Simulation summary

formula  space group  case  method  remark  result
aqueous cleavage of the Sn-O bond of Sn(OH)3-OSn(OH)2CH3 (a cluster model of a tin-oxo resist) by F⁻  -  3 further explicit waters, etchant at 1 mol/L, a path on which the metal first binds the new group  LC-ωPBE-D3(BJ)/SMD//B3LYP-D4  this method missed its lab check; the metal has fewer neighbors than in many solids, so may react far more easily than its film; the metal may hold too few waters; ωB97M-V's barriers on metals are below measured ones; forms with a further bridge, which can be much lower, were left out  Gibbs energy barrier at 25 °C (largest rise from the reactants or any minimum reached first) 49.5 kJ/mol; log10 of the Eyring rate per bond in s⁻¹ (25 °C, 1 mol/L of etchant) 4.1
amorphous oxide of In and Ga in the atomic ratio 1:5  -  O atom (bonded to 3 Ga; 2.58 Å from the defect) at an O vacancy holding one H (charge -1; as H on metal; the missing O was bonded to 3 Ga; nearest metals Ga at 1.8 Å, Ga at 1.9 Å, Ga at 2.2 Å, Ga at 3.3 Å and Ga at 3.9 Å)  r2SCAN  not checked against measurements; a learned potential made the glass; metals trap two of the electrons, and in HSE06 such forms are almost never as stable as charge +1; without the cell's charged background, about 0.2 eV higher per unit of positive charge; with the core hole its sign may differ  initial-state O 1s binding-energy shift (relative to its element's mean in the defect-free film) 0.90 eV; initial-state O 1s binding-energy shift (relative to the same atom without the defect) 0.14 eV
the second intermediate in the aqueous cleavage of the Ge-O bond of Ge(OH)3-OH by HF  -  3 further explicit waters, etchant at 1 mol/L, associative path; at this point: adduct  B3LYP-D4/C-PCM  -  Ge-O distance (bond to the leaving group) 1.800 Å; Ge-F distance (new bond) 1.845 Å; angle between the new bond and the bond to the leaving group 93 degrees
bixbyite In2O3  Ia-3  C on O's site next to Mo on In's site, charge +1, C1 symmetry  PBEsol at r2SCAN's lattice  -  bond length C-Mo (at the defect) 1.798 Å
amorphous Ga-Zn oxide (Ga:Zn = 2:1)  -  Ga atom (bonded to 5 O at 1.84 to 2.19 Å), defect-free, quenched sample 1  r2SCAN  such values missed their lab check; a learned potential made the glass; the sign means little, as η is near 1  quadrupole coupling C_Q of ⁷¹Ga 15.1 MHz; field-gradient asymmetry η 0.96
amorphous SiO2 surface with an OH density of 4.1 nm⁻²  -  tricarbonyl(trimethylenemethane)ruthenium adsorbed on a full inhibitor layer of 1,2,4-triazole (bound by triazole + OH* → C2H2N3* + H2O; 3.4 per nm²), 1.45 nm² cell  HSE06-D3(BJ)//r2SCAN+rVV10  not checked against measurements; one patch of a glass that a learned potential made; the slab has a lower form  molecular adsorption energy (negative if bound) -0.61 eV
amorphous In-Ga-Zn-O (In:Ga:Zn = 1:1:2)  -  O atom (bonded to 1 In, 1 Ga and 2 Zn; 3.83 Å from the defect) at interstitial H (charge +1; as a hydroxyl; nearest metals Zn at 2.3 Å, Ga at 2.4 Å, Ga at 2.7 Å, Zn at 2.9 Å and Zn at 3.1 Å)  r2SCAN  not checked against measurements; a learned potential made the glass; includes a lasting rearrangement of the glass; without the cell's charged background, about 0.2 eV higher per unit of positive charge; with the core hole its sign may differ  initial-state O 1s binding-energy shift (relative to its element's mean in the defect-free film) -0.59 eV; initial-state O 1s binding-energy shift (relative to the same atom without the defect) -0.07 eV
amorphous-phase InGaZnO4  -  In atom (bonded to 5 O; to 4 O without the defect; 3.61 Å from the defect) at an O vacancy (charge 0; the missing O was bonded to 1 In, 1 Ga and 2 Zn; nearest metals Ga at 1.8 Å, In at 2.3 Å, Zn at 2.5 Å, Zn at 2.5 Å and Zn at 3.2 Å)  r2SCAN  not checked against measurements; a learned potential made the glass; with the core hole its sign may differ  initial-state In 1s binding-energy shift (relative to its element's mean in the defect-free film) 0.48 eV; initial-state In 1s binding-energy shift (relative to the same atom without the defect) -0.02 eV
O(2×2)/Ru(0001) surface with hcp-site O at 1/4 ML coverage  -  C atom (in C9H15Pt; bonded to 3 H and Pt; one of 3 alike) of the adsorbed product of the step Pt(MeCp)Me3 → C9H15Pt* + H* (Pt(MeCp)Me3 dissociates at a C-H bond of the ring's methyl), coverage 0.99 per nm²  PBEsol ΔSCF on r2SCAN+rVV10 geometries  not checked against measurements; the product may have lower forms; a charge-transfer final state, so the main line may lie higher  core-level C 1s binding-energy shift (relative to C bonded to 3 H and Pt in gaseous Pt(MeCp)Me3, after adding the adsorbate-free surface's work function) -0.05 eV
the reaction NHNH* → NHN* + H* on N-terminated ε-TaN(10-11)  -  -  optB88-vdW//rev-vdW-DF2  the same calculation in rev-vdW-DF2 missed its lab check  activation barrier from the adsorbed reactant 1.31 eV; energy of the transition state relative to the gas-phase reactant -3.24 eV
Si3N4  -  recoiling N atom, β-Si3N4 structure, on a threefold axis, bonded to 3 Si, 182-atom cell at 0 K, kicked about 3° off [11-20], 22° from pointing at a bonded neighbour, on a line that passes 0.2 Å from the N atom 4.8 Å ahead, one trajectory after a recoil of 32.6 eV  r2SCAN molecular dynamics  -  distance of the struck atom from its site (at 293.91 fs) 2.63 Å
amorphous Al2O3 surface with an OH density of 7.2 nm⁻²  -  reaction Mo(C6H6)2 → Mo(C6H6)* + C6H6 at a full inhibitor layer of acetylacetone (enol) (bound by Hacac + OH* → C5H7O2* + H2O; 3.6 per nm²), 1.11 nm² cell  HSE06-D3(BJ)//r2SCAN+rVV10  not checked against measurements; a higher saddle may lie on the way; a structure isn't fully relaxed; from a constrained structure, not a true saddle; one patch of a glass that a learned potential made; the slab has a lower form  transition-state energy (relative to the separated reactants) 4.44 eV; shift of the transition-state energy by the inhibitor (inhibited less uninhibited surface, each at its best site) 3.62 eV
hydroxylated wurtzite ZnO(10-10), with 3.0 terminal OH, 3.0 bridging OH and 3.0 H2O per nm²  -  surface O atom (bonded to H and 3 Zn; donating an H bond to O; 1.6 Å below the surface's top heavy atom; one of 4 alike)  HSE06 ΔSCF on r2SCAN+rVV10 geometries  -  core-level O 1s binding energy (from the vacuum level, calibrated to one measured line) 536.64 eV; core-level O 1s binding-energy shift (relative to the substrate's own line) 1.68 eV
wurtzite aluminium nitride  P63mc, No. 186  N_Al center, in its lowest form at each charge  DD-r2SCAN  not checked against measurements  lowest principal value of the elastic dipole (positive if it expands the crystal) (charge +2, Fermi level at the valence band top) -21.3 eV; middle principal value of the elastic dipole (positive if it expands the crystal) (charge +2, Fermi level at the valence band top) -21.3 eV; highest principal value of the elastic dipole (positive if it expands the crystal) (charge +2, Fermi level at the valence band top) -2.4 eV
VBr2  C2/m  -  rev-vdW-DF2  open d shells are described poorly without a U  highest phonon frequency, without LO-TO splitting 252 cm-1; zero-point energy 0.027 eV/atom; vibrational entropy at 298 K per mole of formula units 112.4 J/(mol K)
clean copper (111) surface  -  ordered monolayer of the carboxylic acid C7HF5O2 (R-COOH → RCOO* + ½ H2, R = pentafluorophenyl), 3.64 molecules per nm², 2 per cell  rev-vdW-DF2  this kind of calculation missed its lab check; such changes were mostly too negative  change in work function on coating 0.24 eV